{"compound": "GaHoBr6", "space_group": "P2_1/c", "system": "ISPIN = 1", "method": "r²SCAN+rVV10", "formation energy [eV per atom]": -1.50}
{"compound": "AuO", "space_group": "Pbam", "method": "r²SCAN+U", "formation energy [eV per atom]": -0.14}
{"compound": "RuScAu2O6", "space_group": "P2/m", "method": "DFT (r2SCAN)", "formation energy [eV per atom]": -1.32}
{"compound": "Ir2BaO5", "space_group": "Cmcm", "method": "DFT (r2SCAN)", "formation energy [eV per atom]": -1.44}
{"compound": "BeAu5VSb3", "space_group": "Cm", "method": "r²SCAN+rVV10", "formation energy [eV per atom]": -0.06}
{"compound": "Zn3BN3", "space_group": "P-6", "method": "DFT (r2SCAN)", "formation energy [eV per atom]": -0.35}
{"compound": "CsCeBO3CN2", "space_group": "P-1", "method": "r²SCAN+rVV10", "formation energy [eV per atom]": -1.96}
{"compound": "Ca6ZrSi4", "space_group": "P-43m", "method": "DFT (r2SCAN)", "formation energy [eV per atom]": -0.37}
{"compound": "Ge5OSe4", "space_group": "P2_1/c", "method": "r²SCAN+rVV10", "formation energy [eV per atom]": -0.41}
{"compound": "MnGeSi2N5", "space_group": "P2_1/c", "method": "DFT (r2SCAN)", "formation energy [eV per atom]": -0.79}
{"compound": "Sc2BaO4", "space_group": "Pnma", "method": "DFT (r2SCAN)", "formation energy [eV per atom]": -3.56}
{"compound": "Pt17P22", "space_group": "C2/c", "system": "ISPIN = 1", "method": "r²SCAN+rVV10", "formation energy [eV per atom]": -0.64}
{"compound": "Bi2AgSbO6", "space_group": "R-3m", "method": "r²SCAN+rVV10", "formation energy [eV per atom]": -1.13}
{"compound": "ZrTi2O5", "space_group": "P2/c", "method": "r²SCAN+U", "formation energy [eV per atom]": -3.37}
{"compound": "SnMo2SrAs6", "space_group": "P-1", "method": "DFT (r2SCAN)", "formation energy [eV per atom]": -0.21}
{"compound": "MnTa3Ti4", "space_group": "Im-3m", "method": "DFT (r2SCAN)", "formation energy [eV per atom]": 0.09}